Calculated properties

Within DFT (PBEsol), Cu substituting for Mg (14-fold site) in Mg8YZn4 (I4/mmm) (1 in 32) (remark: doubtful) is found to have an energy of substitution of 0.3 eV.

H substituting for N in Ca4Pd2N (I4/mmm) (1 in 5) was studied in optB88-vdW, where its DOS near EF (about ±0.4 eV) equals 0.449 states/eV per atom.

Within MACE-MPA-0 (machine-learned potential), Sr2ZrTiO6(100) surface (No. 87) (t_film = 5.6 Å) is found to have an E_surf of 0.8 J/m2.

A (10-10) film of BaGa5 (about 8 Å thick, with Al for the outermost Ga) was studied in DFT (r2SCAN), where its calculated band gap Eg equals 0.0 eV.

MgY6Ru5 (C2/m) was studied in optPBE-vdW, where its DOS near EF (about ±0.4 eV) equals 0.646 states/eV per atom.

A neutral Mo vacancy defect (Vac_Mo) (next to 5 Al and 9 Mo) in Mo4Al3 (No. 139) (35-atom host supercell) was studied in DFT (PBEsol), where its DOS near EF (about ±0.4 eV) equals 0.506 states/eV per atom.

Ti5Cu2Ni (No. 139) was studied in DFT (PBEsol), where its atomic volume equals 14 A^3/atom.

Fe6Co2PdPtNi6 (Fmm2) was studied in PET-OMat-S (machine-learned potential), where its Hill-averaged shear modulus GH equals 75.91 GPa, its Young's modulus (Voigt–Reuss–Hill average) equals 186.8 GPa, its highest Gamma-point phonon wavenumber of the calculated cell equals 275.1 cm^-1, its ΔE_mix vs. Pmm2 Fe3CoPtNi3 and Pmm2 Fe3CoPdNi3 equals -1.446 meV per atom, its Poisson's ratio (Voigt–Reuss–Hill average) equals 0.230 and its aggregate compressional wave velocity VP equals 4.718 km/s.

BaSrBi4O12 (C2/m) was studied in DFT (r2SCAN), where its ΔHf equals -1.5 eV/atom.

La8GeP3Te4 (No. 166) was studied in SCAN, where its DOS near EF (about ±0.4 eV) equals 0.363 states/eV per atom.

YScIn2N4(100) surface (No. 119) (t_film = 11.8 Å) was studied in hybrid DFT (HSE06), where its calculated band gap Eg equals 1.8 eV.

The (100) surface of HgZn2S3 (Imm2) (3.9 Å film) was studied in DFT-LDA, where its calculated Eg^dir equals 2.192 eV.

Rh substituting for Ga (Rh_Ga) in gallium(III) antimonide (1 out of 16) was studied in r²SCAN+D3(BJ), where its energy of substitution equals 1.4 eV.

Within TASK, NaZnHgGaO4 (No. 82) is found to have an electron effective mass of 0.28 mₑ.

PdCu2Al(110) surface (No. 216) (t_film = 8.3 Å) was studied in DFT-LDA, where its work function Φ equals 5.1 eV.

Zn substituting for Al (Zn_Al) in In3Ga3Al2P8 (No. 16) (1 out of 4) was studied in SevenNet-l3i5+D3(BJ) (machine-learned potential), where its energy of substitution equals 0.9 eV.

Within r²SCAN+rVV10, Sn substituting for B in Be2H4BNO3F2 (R3) (1 in 4) is found to have an energy of substitution of 5.3 eV.

KTbS2(11-20) surface (No. 166) (t_film = 8.0 Å) was studied in hybrid DFT (HSE06), where its ionization energy equals 5.1 eV.

CuInTeS (No. 9) was studied in DFT (r2SCAN), where its ΔE_mix vs. I-42d CuInS2 and I-42d CuInTe2 equals 26.14 meV per atom.

LaLuGa2O6 (R32) was studied in DFT (PBEsol) (remark: doubtful: the cell and its end members may not have kept one structure), where its ΔE_mix vs. R-3c LaGaO3 and R-3c LuGaO3 equals 15.80 meV per atom.

Within SevenNet-l3i5 (machine-learned potential), P substituting for O (P_O) (site 3 of 3) in brownmillerite-type C2A (1 out of 20) is found to have an energy of substitution of 6.4 eV.

Ba2ZnIn (No. 225) was studied in r²SCAN+SOC, where its calculated band gap Eg equals 0.0 eV.

Within MGGAC, a neutral Ta-on-Mo antisite (Ta_Mo) (next to 8 Mo) in Ta3Mo5 (No. 229) (32-atom host supercell) is found to have a DOS near EF (about ±0.4 eV) of 0.591 states/eV per atom.

A neutral Ag-on-Sn antisite (Ag_Sn) in Ag2SnSb (No. 11) (32-atom host supercell) was studied in DFT (PBEsol), where its DOS near EF (about ±0.4 eV) equals 0.376 states/eV per atom.